First-principles data

Calculations on the (100) facet of orthorhombic K2TiF5 (potassium titanium fluoride) (space group Immm) (4.0 Å film) with GGA-PBEsol yield a valence band maximum below the vacuum level of 1.57 eV.
Calculations on the rhombohedral Zn$_{4}$BeS$_{5}$(11$\bar{2}$0) surface (space group R3m, rhombohedral) (3.7 Å film) with GGA-PBEsol yield a valence band maximum below the vacuum level of 6.25 eV.
Calculations on a 2D sheet of rhombohedral CuP$_{2}$BiSe$_{6}$ (space group R$\bar{3}$, rhombohedral) (2 layers) with HSEsol yield a valence band maximum below the vacuum level of 6.04 eV.
With DFT-LDA, we obtain for the orthorhombic CdBa$_{2}$Sb$_{2}$(100) surface (space group Cmc2$_{1}$, orthorhombic) (4.9 Å film) a valence band maximum below the vacuum level of 2.90 eV.
Calculations on the (110) surface of Ba2V2O7 (space group C2/m) (18.5 Å film) with r2SCAN meta-GGA yield a valence band maximum below the vacuum level of 5.89 eV.
Calculations on a 2D sheet of monoclinic In$_{2}$Po$_{5}$ (space group C2/m, monoclinic) (1 layer) with r2SCAN+D4 yield a valence band maximum below the vacuum level of 4.78 eV.
Calculations on the monoclinic Cu$_{2}$CsCl$_{2}$I(100) surface (space group P2$_{1}$/m, monoclinic) (21.2 Å film) with HSE12s yield a valence band maximum below the vacuum level of 5.74 eV.
Calculations on the (100) surface of GaB4As5 (space group Imm2) (6.9 Å film) with PBEsol+D3(BJ) yield a valence band maximum below the vacuum level of 5.33 eV.
Calculations on the (110) surface of MgCdSSe (space group P4/mmm) (10.9 Å film) with GGA-PBEsol yield a valence band maximum below the vacuum level of 4.98 eV.
With GGA-PBEsol, we obtain for the rhombohedral Al$_{4}$InAsSb$_{4}$(11$\bar{2}$0) surface (space group R3m, rhombohedral) (6.5 Å film) a valence band maximum below the vacuum level of 4.97 eV.
With GGA-PBEsol, we obtain for the tetragonal ZnCdS$_{2}$(110) surface (space group I$\bar{4}$2d, tetragonal) (4.0 Å film) a valence band maximum below the vacuum level of 6.06 eV.
In the lab, GaP (F-43m) shows an ionisation energy of 5.86 eV. With PBEsol+D3, we obtain for the (001) surface of GaP (space group P42/mnm) (3.8 Å film) a valence band maximum below the vacuum level of 5.80 eV.